First-principles data

r2SCAN+rVV10 gives a 2-atom Ir cluster on Ru(0001) (lowest form found, unreacted with the surface) (remark: this method missed its lab check) a binding energy per atom against isolated adatoms (positive if bound) of 0.21 eV, an energy to detach one atom as an isolated adatom of 0.41 eV, an energy per atom relative to the bulk metal of 1.24 eV and a binding energy per atom against free atoms (positive if bound) of 6.34 eV.
B2GP-PLYP-D3(BJ)//ωB97X-D3(BJ) predicts that the gas-phase dissociative electron attachment e⁻ + InH(NMe2)2 → In(NMe2)2⁻ + H (remark: not checked against measurements) has a thermochemical threshold energy at 0 K of 0.86 eV.
r2SCAN on r2SCAN+rVV10 geometries gives a Si atom (in C2H6Si; bonded to 2 C, and to O of the surface) of the adsorbed product of the step O-SiMe2(NMe2)* + H → O-SiMe2* + HNMe2 (earlier: SiMe2(NMe2)2 binds at O-H and loses NMe2 as HNMe2) on low-cristobalite SiO$_{2}$ (101) facet terminated by single silanols at 4.9/nm² (adsorbate coverage of 0.61 per nm²) (remark: the product may have lower forms) a Bader charge of Si (ground state) of 2.23 e, a Bader charge of Si (with the core hole, counting its charge) of 1.82 e, a local spin moment of Si (ground state) of 0.25 μB, a local spin moment of Si (with the core hole) of 0.35 μB and an adsorbate's gain of Bader electrons with the core hole (which overstates the charge transfer) of 0.33.
HSE06-D3(BJ)//r2SCAN+rVV10 predicts that the etch step *Al + *OH + HF(g) + HF(g) → *Al-F + HF(g) + H2O(g) (HF turning OH into H2O, with a second HF as the proton's relay) on a-Al$_{2}$O$_{3}$ with 7.2 OH/nm² (1.11 nm² supercell) (remark: not checked against measurements; one patch of a glass that a learned potential made; other bonds change too; the surface is metastable, as it has a lower form) has a co-adsorption energy of both molecules before reaction (negative if bound) of -1.61 eV.
r2SCAN+rVV10 predicts that the reaction Si-O + H2O → Si-OH + H-O of one molecule with one Si-O bond in amorphous Si2N2O (at one 1.63 Å bond picked for a low transition state, with the attacked Si bonded to 3 O and 1 N, and the leaving O to 2 Si at an angle of 120° to the bond, with the molecule beside it, before it reacts) (remark: a learned potential made the glass) has a distance from the attacked Si to the leaving O of 1.67 Å, a distance from the attacked Si to the molecule's O of 1.91 Å, a distance from the molecule's O to the transferred H of 0.98 Å and a distance from the leaving O to the transferred H of 2.45 Å.
transition-state theory with Eckart tunneling on r2SCAN-D4//ωB97X-D3(BJ) predicts that the gas-phase abstraction Ir(MeCp)(cod) + CH3 → Ir(cyclo[C(CH2)CHCHCHCH])(cod) + CH4 (cod: 1,5-cyclooctadiene) (remark: not checked against measurements) has a log10 of the rate constant in cm³ molecule⁻¹ s⁻¹ (100 °C, high-pressure limit) of -16.9, a log10 of the rate constant in cm³ molecule⁻¹ s⁻¹ (200 °C, high-pressure limit) of -16.4, a log10 of the rate constant in cm³ molecule⁻¹ s⁻¹ (300 °C, high-pressure limit) of -16.0 and a log10 of the rate constant in cm³ molecule⁻¹ s⁻¹ (400 °C, high-pressure limit) of -15.6.
r2SCAN+rVV10 predicts that polar orthorhombic (Pca21) Hf0.5Zr0.5O2 with Ga on 12.5% of the cation sites and compensating vacancies on 3.12% of the O sites ((001) film at -2% biaxial strain, one quasi-random Hf14Zr14Ga4O62 cell) has an effective coordination number of Ga of 5.1, a mean bond length of Ga of 1.955 Å, an effective coordination number of Hf of 6.5, a mean bond length of Hf of 2.106 Å, an effective coordination number of Zr of 6.5 and a mean bond length of Zr of 2.118 Å.
r2SCAN+rVV10 predicts that Ti_3 adsorbed on pristine β-Si$_{3}$N$_{4}$(0001) (lowest-energy configuration found, surface reaction allowed) (remark: this method missed its lab check; it reacts with the surface, and a lower structure may well be missing; the surface is metastable, as it has a lower form) has a binding energy per atom against isolated adatoms (positive if bound) of -0.35 eV, an energy per atom relative to the bulk metal of -1.14 eV and a binding energy per atom against free atoms (positive if bound) of 6.01 eV.
r²SCAN predicts that an O atom (bonded to 1 In, 1 Ga and 2 Zn; 2.72 Å from the defect) at interstitial H (charge -1; as H on metal; nearest metals Zn at 1.8 Å, In at 2.0 Å, Ga at 2.8 Å, Ga at 3.1 Å and In at 3.2 Å) in amorphous InGaZnO4 (remark: such values missed their lab check; a learned potential made the glass; usually not the lowest form at this charge; the sign means little, as η is near 1) has a quadrupole coupling C_Q of ¹⁷O of -2.44 MHz and a field-gradient asymmetry η of 0.93.
HSE06 on r2SCAN+rVV10 geometries predicts that a free-standing (101) film of 8 cation layers cut from polar orthorhombic (Pca21) ZrO2 (polar axis c, with 3 × (O replaced by NH) on each face per 37 Å² cell, faces named by its polarization as cut) (remark: not checked against measurements; the film left that phase as it relaxed, and what it became depends on the search; sensitive to the arrangement of H) has a vacuum level at the polarization's positive face minus that at its negative face of 0.00 eV.
r²SCAN gives substitutional F on the O site in amorphous In-Zn-O (In:Zn = 1:2) (charge +1, as a fluoride ion, with F bonded to Zn at 1.98 Å, Zn at 2.26 Å, In at 2.33 Å) (remark: a learned potential made the glass; a lower form of another sort isn't counted) a highest harmonic wavenumber of the defect's atoms, with the host held of 363 cm-1 and a Bader charge of that F of -0.81 e.
CCSD(T)//ωB97X-D3(BJ) predicts that the gas-phase dissociative ionization e⁻ + AcOEt → CH3C(O)OCH2⁺ + CH3 + 2 e⁻ (parent molecule: ethyl acetate) has a thermochemical threshold energy at 0 K of 10.95 eV.
r2SCAN ΔSCF on r2SCAN+rVV10 geometries predicts that an O atom (in CHO2; bonded to C, and to Si of the surface) of reacted HCOOH (split into CHO2 (on Si) and H (on Si)) on bare (100)-oriented silicon surface with asymmetric dimers in a primitive (2×2) pattern (adsorbate coverage of 0.85 per nm²) (remark: other products may be lower) has a core-level O 1s binding energy (from the vacuum level of the adsorbate-free surface, calibrated to one measured line) of 537.72 eV.
scalar-relativistic LDA predicts that a neutral F atom interacting with a neutral Zn atom in vacuum (lowest-lying state found, central collision (b = 0), energy in the centre-of-mass frame) (remark: not checked against measurements) has a distance of closest approach (at 1000 eV) of 0.4025 Å and a distance of closest approach (at 3000 eV) of 0.2604 Å.
LAK on r2SCAN geometries gives β-Ga2O3 (C2/m) with Ta on 1.67% of the Ga sites (6.3×10²⁰ cm⁻³) (periodic array of neutral dopants, site beside 6 O, at the undoped r2SCAN lattice, no spin-orbit coupling) (remark: not checked against measurements) a Fermi level above the conduction band edge (undoped host with as many electrons in rigid bands) of 0.820 eV and a density of states at the Fermi level (undoped host with as many electrons in rigid bands) of 1.4e+21 per eV per cm³.
r2SCAN+rVV10 predicts that the reaction Zr(NMe2)4 → C8H23N4Zr* + H* (by C-H scission; Zr(NMe2)4 = tetrakis(dimethylamido)zirconium) at a full inhibitor layer of acetylacetone (enol) (bound by Hacac → C5H7O2* + ½ H2; 2.7 per nm²), less one molecule per cell, on clean (110) facet of W (surface cell area 1.48 nm²) has a reacting C-H distance at the transition state of 1.42 Å, a reacting H-W distance at the transition state of 1.83 Å and a reacting C-W distance at the transition state of 2.49 Å.
r2SCAN+rVV10//rev-vdW-DF2 gives CH$_{3}$C(CH)NH$_{2}$(ads) → CH$_{3}$C(C)NH$_{2}$(ads) + H(ads) on the Co(0001) surface (remark: the same calculation in rev-vdW-DF2 missed its lab check) an activation barrier from the adsorbed reactant of 0.67 eV.
r²SCAN predicts that a Ga atom (neighbours O at 1.83, 1.89, 1.93, 2.02 and 2.07 Å; nearest metal Ga at 2.90 Å; 5.22 Å from the defect) at an O vacancy (charge +1; the missing O was bonded to 3 Ga; nearest metals Ga at 1.9 Å, Ga at 2.3 Å, Ga at 2.5 Å, Ga at 2.7 Å and Ga at 2.9 Å) in amorphous Ga2O3 (remark: not checked against measurements; a learned potential made the glass; the structure isn't a minimum in HSE06; this method's Ga and In couplings were 30 to 70% too small in two measured radicals; the isotropic part lacks core polarization; this form is never the stable one in HSE06) has an isotropic ⁶⁹Ga hyperfine coupling of 54.7 MHz, a principal ⁶⁹Ga hyperfine value (smallest in size) of 53.7 MHz, a principal ⁶⁹Ga hyperfine value (middle in size) of 53.9 MHz and a principal ⁶⁹Ga hyperfine value (largest in size) of 56.6 MHz.
PBEsol ΔSCF on r2SCAN+rVV10 geometries gives a Si atom (in SiH3; bonded to 3 H, and to 2 Ta of the surface; one of 2 alike) of reacted Si2H6 (split into 2 × SiH3 (on Ta)) on structurally distorted (100)-oriented cubic TaN with a bare surface (adsorbate coverage of 0.65 per nm²) (remark: not checked against measurements; the thin slab distorts; the surface is metastable, as it has a lower form; the slab is probably too thin, so it may be 0.4 eV off; other products may be lower) a core-level Si 2p3/2 binding-energy shift (relative to Si bonded to 3 H and Si in gaseous Si2H6, after adding the adsorbate-free surface's work function) of -2.98 eV.
r2SCAN ΔSCF on r2SCAN+rVV10 geometries gives a B atom (in BCl2; bonded to 2 Cl, and to N of the surface) of reacted BCl3 (split into BCl2 (on Al and N) and Cl (on Al)) on bare (10$\bar{1}$0) face of AlN (adsorbate coverage of 1.08 per nm²) (remark: not checked against measurements; other products may be lower; less sure, as electrons probably drifted into a level that the hole pulls down) a core-level B 1s binding-energy shift (relative to B bonded to 3 Cl in gaseous BCl3) of -1.92 eV and a final-state (screening) part of the B 1s shift (relative to B bonded to 3 Cl in gaseous BCl3) of -1.69 eV.
non-spin-polarized r2SCAN+rVV10//rev-vdW-DF2 in VASP predicts that Al(C$_{2}$H$_{5}$)Cl* decomposition to Al(C$_{2}$H$_{5}$)* + Cl* on RuAl(100) (remark: the same calculation in rev-vdW-DF2 missed its lab check; these minima needn't be the lowest) has a forward barrier from the local minimum just before the transition state of 0.733 eV and a reverse barrier from the local minimum just after the transition state of 0.082 eV.
rev-vdW-DF2 predicts that Ni(iPr-dad) adsorbed on Si-terminated NiSi2(111) (iPr-dad: 1,4-diisopropyl-1,4-diazabutadiene) has a net Bader charge on the adsorbate of -1.16 e, a work function change on adsorption (one adsorbate per 1.54 nm²) of -0.82 eV and a highest harmonic wavenumber of the adsorbate of 3070 cm-1.
LC-ωPBE-D3(BJ)/SMD//B3LYP-D4 predicts that Si-Si scission by HF$_{2}$⁻(aq) (Si model cluster: Si(OH)$_{3}$-SiH$_{3}$) (with 6 extra explicit water molecules and 1 M etchant, via an associative route) (remark: this method missed its lab check) has a Gibbs energy of the reactant complex relative to the separated reactants (25 °C) of 13.5 kJ/mol, a Gibbs energy of the first transition state relative to the separated reactants (Si-F forms, 25 °C) of 58.3 kJ/mol, a Gibbs energy of the intermediate relative to the separated reactants (adduct, 25 °C) of 45.0 kJ/mol, a Gibbs energy of the second transition state relative to the separated reactants (Si-Si breaks and 2 H transfers, 25 °C) of 80.6 kJ/mol and a Gibbs energy of the product complex relative to the separated reactants (25 °C) of -94.1 kJ/mol.
HSE predicts that an As-for-Zn substitution in wurtzite ZnO (remark: the host's gap may be too narrow) has a transition level above valence band (+3/+1) of 1.75 eV and a transition level below conduction band (+3/+1) of 0.79 eV.